## PrTm3S6 (P21/m)
r2SCAN meta-GGA results
electron DOS effective mass: 0.77 m_0
effective density of states at the conduction band edge at room temperature: 1.7e+19 cm^-3
energy separation to the next conduction band: 0.64 eV
effective hole mass: 0.73 m_0
hole DOS mass m_dh: 0.97 m_0
effective DOS N_v (T = 300 K): 2.4e+19 cm^-3

## Pb3SnBr8 (R-3m)
r2SCAN+rVV10 results
electron DOS effective mass: 0.69 m_0
effective density of states at the conduction band edge at room temperature: 1.4e+19 cm^-3
energy separation to the next conduction band: 0.79 eV
effective hole mass: 2.3 m_0
hole DOS mass m_dh: 7.6 m_0
effective DOS N_v (T = 300 K): 5.3e+20 cm^-3

## La3TaO7 (Cmmm)
r2SCAN meta-GGA results
electron DOS effective mass: 3.4 m_0
effective density of states at the conduction band edge at room temperature: 1.6e+20 cm^-3
energy separation to the next conduction band: 0.10 eV
effective hole mass: 1.9 m_0
hole DOS mass m_dh: 5.8 m_0
effective DOS N_v (T = 300 K): 3.5e+20 cm^-3

## Cs2Rb2HgP2 (R-3m)
r2SCAN+rVV10 results
electron DOS effective mass: 0.31 m_0
effective density of states at the conduction band edge at room temperature: 4.4e+18 cm^-3
energy separation to the next conduction band: 1.05 eV
effective hole mass: 2.8 m_0
hole DOS mass m_dh: 6.5 m_0
effective DOS N_v (T = 300 K): 4.2e+20 cm^-3

## triclinic WCl3 (tungsten(III) chloride) (P1, triclinic)
r2SCAN+U+rVV10 results
electron DOS effective mass: 7.6 m_0
effective density of states at the conduction band edge at room temperature: 5.3e+20 cm^-3
energy of the next same-spin conduction band above the lowest conduction band: 0.60 eV
ΔE from CBM to opposite-spin CBM: 0.03 eV
effective hole mass: 3.3 m_0
hole DOS mass m_dh: 2.3 m_0

## tetragonal Ba4In2S5Se2 (P4/mbm, tetragonal)
r2SCAN+rVV10 results
electron DOS effective mass: 0.40 m_0
effective density of states at the conduction band edge at room temperature: 6.4e+18 cm^-3
energy separation to the next conduction band: 0.23 eV
effective hole mass: 1.5 m_0
hole DOS mass m_dh: 7.8 m_0
effective DOS N_v (T = 300 K): 5.5e+20 cm^-3

## triclinic V2O3 (vanadium sesquioxide) (P-1, triclinic)
r2SCAN+U results
electron DOS effective mass: 8.4 m_0
effective density of states at the conduction band edge at room temperature: 6.2e+20 cm^-3
energy of the next same-spin conduction band above the lowest conduction band: 0.27 eV
effective hole mass: 4.2 m_0
hole DOS mass m_dh: 5.6 m_0
effective DOS N_v (T = 300 K): 3.3e+20 cm^-3

## CuAu-ordered GaAs0.5P0.5
r2SCAN meta-GGA results
electron DOS effective mass: 0.41 m_0
effective density of states at the conduction band edge at room temperature: 6.7e+18 cm^-3
energy separation to the next conduction band: 0.03 eV
effective hole mass: 0.38 m_0
hole DOS mass m_dh: 1.0 m_0
effective DOS N_v (T = 300 K): 2.6e+19 cm^-3

## CrF3 (Pm-3m)
r2SCAN+U results
electron DOS effective mass: 7.3 m_0
effective density of states at the conduction band edge at room temperature: 4.9e+20 cm^-3
energy of the next same-spin conduction band above the lowest conduction band: 0.00 eV
effective hole mass: 5.2 m_0
hole DOS mass m_dh: 23 m_0
effective DOS N_v (T = 300 K): 2.7e+21 cm^-3

## orthorhombic Ba2MgPuS5 (Cmc21, orthorhombic)
r2SCAN+rVV10 results
electron DOS effective mass: 7.2 m_0
effective density of states at the conduction band edge at room temperature: 4.8e+20 cm^-3
energy of the next same-spin conduction band above the lowest conduction band: 0.00 eV
ΔE from CBM to opposite-spin CBM: 1.33 eV
effective hole mass: 2.4 m_0
hole DOS mass m_dh: 1.8 m_0

## triclinic K2Si4O9 (potassium tetrasilicate) (P-1, triclinic)
r2SCAN meta-GGA results
electron DOS effective mass: 0.54 m_0
effective density of states at the conduction band edge at room temperature: 9.9e+18 cm^-3
energy separation to the next conduction band: 1.05 eV
effective hole mass: 18 m_0
hole DOS mass m_dh: 16 m_0
effective DOS N_v (T = 300 K): 1.6e+21 cm^-3

## orthorhombic FH3Mg2 (Cmcm, orthorhombic)
r2SCAN meta-GGA results
electron DOS effective mass: 1.2 m_0
effective density of states at the conduction band edge at room temperature: 3.4e+19 cm^-3
energy separation to the next conduction band: 0.00 eV
effective hole mass: 1.5 m_0
hole DOS mass m_dh: 2.4 m_0
effective DOS N_v (T = 300 K): 9.5e+19 cm^-3

## double perovskite bismuth iron chromium oxide
r2SCAN+U results
electron DOS effective mass: 9.4 m_0
effective density of states at the conduction band edge at room temperature: 7.2e+20 cm^-3
energy of the next same-spin conduction band above the lowest conduction band: 0.00 eV
ΔE from CBM to opposite-spin CBM: 0.89 eV
effective hole mass: 2.1 m_0
hole DOS mass m_dh: 2.5 m_0

## hexagonal K2O3Re (P63/mcm, hexagonal)
r2SCAN meta-GGA results
electron DOS effective mass: 19 m_0
effective density of states at the conduction band edge at room temperature: 2.2e+21 cm^-3
energy separation to the next conduction band: 0.00 eV
effective hole mass: 8.5 m_0
hole DOS mass m_dh: 11 m_0
effective DOS N_v (T = 300 K): 9.4e+20 cm^-3

## rhombohedral F6Li2MnPb (R3, rhombohedral)
r2SCAN+U results
electron DOS effective mass: 0.84 m_0
effective density of states at the conduction band edge at room temperature: 1.9e+19 cm^-3
energy of the next same-spin conduction band above the lowest conduction band: 0.58 eV
effective hole mass: 37 m_0
hole DOS mass m_dh: 24 m_0
effective DOS N_v (T = 300 K): 2.9e+21 cm^-3

## PbMgCr2O8 (P-3m1)
r2SCAN meta-GGA results
electron DOS effective mass: 3.8 m_0
effective density of states at the conduction band edge at room temperature: 1.8e+20 cm^-3
energy separation to the next conduction band: 0.00 eV
effective hole mass: 2.3 m_0
hole DOS mass m_dh: 4.1 m_0
effective DOS N_v (T = 300 K): 2e+20 cm^-3

## orthorhombic CaMnS3Sr (Pnma, orthorhombic)
r2SCAN meta-GGA results
electron DOS effective mass: 0.81 m_0
effective density of states at the conduction band edge at room temperature: 1.8e+19 cm^-3
energy of the next same-spin conduction band above the lowest conduction band: 0.06 eV
effective hole mass: 8.1 m_0
hole DOS mass m_dh: 6.3 m_0
effective DOS N_v (T = 300 K): 4e+20 cm^-3

## monoclinic F19O3Pb3V4 (Cc, monoclinic)
r2SCAN+U results
electron DOS effective mass: 18 m_0
effective density of states at the conduction band edge at room temperature: 1.9e+21 cm^-3
energy of the next same-spin conduction band above the lowest conduction band: 0.00 eV
ΔE from CBM to opposite-spin CBM: 0.24 eV
effective hole mass: 26 m_0
hole DOS mass m_dh: 10 m_0

## tetragonal BrCdCl2Rb (P4/mmm, tetragonal)
r2SCAN+rVV10 results
electron DOS effective mass: 0.25 m_0
effective density of states at the conduction band edge at room temperature: 3.1e+18 cm^-3
energy separation to the next conduction band: 3.33 eV
effective hole mass: 0.74 m_0
hole DOS mass m_dh: 1.3 m_0
effective DOS N_v (T = 300 K): 3.8e+19 cm^-3

## C12H16AgBF4N4O2 (P-4)
r2SCAN+rVV10 results
electron DOS effective mass: 10 m_0
effective density of states at the conduction band edge at room temperature: 8.2e+20 cm^-3
energy separation to the next conduction band: 0.00 eV
effective hole mass: 5.8 m_0
hole DOS mass m_dh: 11 m_0
effective DOS N_v (T = 300 K): 9.7e+20 cm^-3

## trigonal Na3O5Tc (P3121, trigonal)
r2SCAN meta-GGA results
electron DOS effective mass: 11 m_0
effective density of states at the conduction band edge at room temperature: 9e+20 cm^-3
energy separation to the next conduction band: 0.03 eV
effective hole mass: 26 m_0
hole DOS mass m_dh: 29 m_0
effective DOS N_v (T = 300 K): 3.9e+21 cm^-3

## triclinic Br10CoSc6 (P-1, triclinic)
r2SCAN+rVV10 results
electron DOS effective mass: 13 m_0
effective density of states at the conduction band edge at room temperature: 1.2e+21 cm^-3
energy of the next same-spin conduction band above the lowest conduction band: 0.64 eV
effective hole mass: 8.1 m_0
hole DOS mass m_dh: 5.8 m_0
effective DOS N_v (T = 300 K): 3.5e+20 cm^-3

## LiGaH3 (P21/c)
r2SCAN meta-GGA results
electron DOS effective mass: 1.5 m_0
effective density of states at the conduction band edge at room temperature: 4.6e+19 cm^-3
energy separation to the next conduction band: 0.00 eV
effective hole mass: 1.1 m_0
hole DOS mass m_dh: 1.3 m_0
effective DOS N_v (T = 300 K): 3.7e+19 cm^-3

## monoclinic Cl3KRbTl (P21/m, monoclinic)
r2SCAN+rVV10 results
electron DOS effective mass: 5.1 m_0
effective density of states at the conduction band edge at room temperature: 2.9e+20 cm^-3
energy separation to the next conduction band: 0.00 eV
effective hole mass: 3.4 m_0
hole DOS mass m_dh: 5.0 m_0
effective DOS N_v (T = 300 K): 2.8e+20 cm^-3

## tetragonal AgGd5S8 (I-4, tetragonal)
r2SCAN meta-GGA results
electron DOS effective mass: 0.61 m_0
effective density of states at the conduction band edge at room temperature: 1.2e+19 cm^-3
energy of the next same-spin conduction band above the lowest conduction band: 0.27 eV
ΔE from CBM to opposite-spin CBM: 0.14 eV
effective hole mass: 1.3 m_0
hole DOS mass m_dh: 2.0 m_0

## rhombohedral CsPF6 (cesium hexafluorophosphate) (R-3, rhombohedral)
r2SCAN meta-GGA results
electron DOS effective mass: 0.55 m_0
effective density of states at the conduction band edge at room temperature: 1e+19 cm^-3
energy separation to the next conduction band: 1.99 eV
valence-band separation E_v1 − E_v2: 0.00 eV

## monoclinic Cl6CsK2Na3 (C2/m, monoclinic)
r2SCAN+rVV10 results
electron DOS effective mass: 0.43 m_0
effective density of states at the conduction band edge at room temperature: 7.1e+18 cm^-3
energy separation to the next conduction band: 0.72 eV
effective hole mass: 2.2 m_0
hole DOS mass m_dh: 5.8 m_0
effective DOS N_v (T = 300 K): 3.5e+20 cm^-3

## tetragonal ZnSO4 (zinc sulfate) (I-4, tetragonal)
r2SCAN meta-GGA results
electron DOS effective mass: 0.58 m_0
effective density of states at the conduction band edge at room temperature: 1.1e+19 cm^-3
energy separation to the next conduction band: 3.48 eV
effective hole mass: 5.6 m_0
hole DOS mass m_dh: 19 m_0
effective DOS N_v (T = 300 K): 2.1e+21 cm^-3

## monoclinic BiCr2Na3S6 (C2/m, monoclinic)
r2SCAN meta-GGA results
electron DOS effective mass: 1.6 m_0
effective density of states at the conduction band edge at room temperature: 5.3e+19 cm^-3
energy of the next same-spin conduction band above the lowest conduction band: 0.11 eV
ΔE from CBM to opposite-spin CBM: 0.85 eV
effective hole mass: 3.1 m_0
hole DOS mass m_dh: 2.2 m_0

## trigonal MoSeS (molybdenum sulfide selenide) (P-3m1, trigonal)
r2SCAN+rVV10 results
electron DOS effective mass: 2.2 m_0
effective density of states at the conduction band edge at room temperature: 8e+19 cm^-3
energy separation to the next conduction band: 0.53 eV
effective hole mass: 1.0 m_0
hole DOS mass m_dh: 1.0 m_0
effective DOS N_v (T = 300 K): 2.7e+19 cm^-3

## monoclinic MnNa2O8S2 (C2/c, monoclinic)
r2SCAN+U results
electron DOS effective mass: 0.56 m_0
effective density of states at the conduction band edge at room temperature: 1.1e+19 cm^-3
energy of the next same-spin conduction band above the lowest conduction band: 0.36 eV
effective hole mass: 9.4 m_0
hole DOS mass m_dh: 12 m_0
effective DOS N_v (T = 300 K): 1.1e+21 cm^-3

## tetragonal Li2S4SnSr (I-42m, tetragonal)
r2SCAN meta-GGA results
electron DOS effective mass: 0.74 m_0
effective density of states at the conduction band edge at room temperature: 1.6e+19 cm^-3
energy separation to the next conduction band: 1.31 eV
effective hole mass: 0.98 m_0
hole DOS mass m_dh: 0.99 m_0
effective DOS N_v (T = 300 K): 2.5e+19 cm^-3